Calculations on Tl2Y2HfSe6 (space group C2/m) with r²SCAN+rVV10 yield a computed direct band gap with SOC of 1.97 eV.

With r2SCAN meta-GGA, we obtain for Ac2AgP2O (space group #12) a computed direct band gap with SOC of 0.64 eV.

Calculations on BiCd2O2(AsO4) (space group #36) with r2SCAN meta-GGA yield a computed direct band gap with SOC of 2.91 eV.

With r²SCAN+rVV10, we obtain for RbTlWS4 (space group #11) a computed direct band gap with SOC of 2.36 eV.

With r²SCAN+rVV10, we obtain for GaSiAsTe (space group #156) a computed direct band gap with SOC of 0.43 eV.

Calculations on KAgHgBr6 (space group P1) with r²SCAN+rVV10 yield a computed direct band gap with SOC of 1.84 eV.

Calculations on Tl2LaYSe4 (space group #10) with r²SCAN+rVV10 yield a computed direct band gap with SOC of 1.69 eV.

Calculations on PbCdSnBr6 (space group #102) with r²SCAN+rVV10 yield a computed direct band gap with SOC of 2.12 eV.

With r2SCAN meta-GGA, we obtain for Ca2ThH8 (space group Immm) a computed direct band gap with SOC of 2.85 eV.

Calculations on TlLu2CuS4 (space group #63) with r2SCAN meta-GGA yield a computed direct band gap with SOC of 1.51 eV.

With r2SCAN meta-GGA, we obtain for Li4BiGaO6 (space group #5) a computed direct band gap with SOC of 2.93 eV.

Calculations on La2WTe6O18 (space group #158) with r²SCAN+rVV10 yield a computed direct band gap with SOC of 3.03 eV.

Calculations on YHf2F11 (space group #72) with r2SCAN meta-GGA yield a computed direct band gap with SOC of 7.38 eV.

With r2SCAN meta-GGA, we obtain for CsAuO2 (space group #63) a computed direct band gap with SOC of 2.27 eV.

Calculations on Hf2ON2 (space group #1) with r2SCAN meta-GGA yield a computed direct band gap with SOC of 2.44 eV.

With r²SCAN+rVV10, we obtain for Zn2SnSe4 (space group #111) a computed direct band gap with SOC of 0.78 eV.

Calculations on BaHgPdF6 (space group C2) with r2SCAN meta-GGA yield a computed direct band gap with SOC of 2.31 eV.

Calculations on CH6Cl5Hg2N3 (space group #20) with r²SCAN+rVV10 yield a computed direct band gap with SOC of 3.07 eV.

Calculations on CaPb2S3 (space group #71) with r²SCAN+rVV10 yield a computed direct band gap with SOC of 1.01 eV.

With r²SCAN+rVV10, we obtain for C16H14INO (space group #4) a computed direct band gap with SOC of 3.40 eV.

With r2SCAN meta-GGA, we obtain for Rb2ZnSn (space group #63) a computed direct band gap with SOC of 0.78 eV.

With r²SCAN+rVV10, we obtain for RbTlBr2 (space group P4/mmm) a computed direct band gap with SOC of 2.67 eV.

With r2SCAN meta-GGA, we obtain for IrSiS (space group #4) a computed direct band gap with SOC of 1.20 eV.

With r2SCAN meta-GGA, we obtain for TlAlV2O8 (space group #12) a computed direct band gap with SOC of 2.67 eV.

Calculations on Tl4OIF (space group #11) with r²SCAN+rVV10 yield a computed direct band gap with SOC of 1.87 eV.

Calculations on BiIn3Se6 (space group #11) with r²SCAN+rVV10 yield a computed direct band gap with SOC of 1.17 eV.

With r2SCAN meta-GGA, we obtain for Rb3ScTa2O8 (space group #164) a computed direct band gap with SOC of 4.76 eV.

With r²SCAN+rVV10, we obtain for Na3AcS3 (space group R-3) a computed direct band gap with SOC of 3.46 eV.

With r²SCAN+rVV10, we obtain for Sr2Ca3Sb4 (space group #14) a computed direct band gap with SOC of 0.37 eV.

With r²SCAN+rVV10, we obtain for SrBiBS4 (space group #12) a computed direct band gap with SOC of 1.87 eV.

With r2SCAN meta-GGA, we obtain for K2Na2Sb2F10·3H2O (space group Cmcm) a computed direct band gap with SOC of 5.26 eV.

With r²SCAN+rVV10, we obtain for ReI3 (space group #11) a computed direct band gap with SOC of 0.91 eV.